At the rSCAN level, Nb_{W} in Co2WSi3 (space group P-4m2) (1 in 4) shows a computed maximum bandgap in the neighbourhood of the Fermi energy of 0.306 eV and a computed highest occupied to lowest unoccupied eigenvalue gap of 0.000 eV.
According to r2SCAN meta-GGA, a neutral Pd-on-Te antisite in MgPd5Te (space group P4/mmm) (28-atom cell) has an average nearest-neighbor outward relaxation at the defect site of -0.006 angstrom and a maximum host-atom displacement of 0.022 angstrom.
At the r2SCAN meta-GGA level, PdNi2Ge2 (space group Pm) shows a formation enthalpy of -0.28 eV atom⁻¹.
According to LAK, La2Ir3Ni (space group R-3m) has an electronic DOS in a window of about ±0.4 eV centered on the Fermi energy of 0.636 states/eV per atom.
According to HSE06 hybrid DFT, Ga_{Hg} (site 1 of 4) in CdHg4Zn3Te8 (space group Cm) (1 in 12) (remark: doubtful: it includes the strain energy of another functional's geometry) has a ΔE_sub of 0.51 eV.
According to PBEsol+SOC, a neutral As-on-Co antisite in YHfCoAs2 (space group P63mc) (30-atom cell) (remark: doubtful: the moment doesn't fit the electron count, so bands are partly filled on this k-mesh) has a cell spin magnetic moment of 0.915 μ_B, a highest spin moment of any atom of 0.302 μ_B and a largest absolute orbital contribution to an atom's magnetic moment of 0.026 μ_B.
At the HSE06 hybrid DFT level, a Pt5Sn(100) slab (space group Cmmm) (10.0 Å film) shows an electronic DOS in a window of about ±0.2 eV centered on the Fermi energy of 0.521 states/eV per atom.
According to DFT (PBEsol), Al substituting for Ta in TaTe4 (space group C2/c) (1 in 6) (remark: doubtful) has a ΔE_sub of 1.30 eV.
According to PET-OMAD-S (machine-learned potential), Cu4ZnHgGe2S2Se6 (space group Cm) has a shear sound speed (polycrystalline) of 2.013 km/s and a θ_D from elastic constants of 243.2 K.
According to HSE06 hybrid DFT, the (100) surface of Mg2CdSe2Te (space group Cmc21) (6.5 Å film) has an EA of 3.08 eV.
According to HSE06 hybrid DFT, O_{i}^× in Fe2Pd3Ni3 (space group Pmmm) (32-atom cell) has a cell spin magnetic moment of 42.29 μ_B and a highest spin moment of any atom of 3.625 μ_B.
At the HISS level, a Sr2PdAg(110) slab (space group P4/mmm) (10.6 Å film) (remark: doubtful) shows an electronic DOS in a window of about ±0.2 eV centered on the Fermi energy of 0.427 states/eV per atom.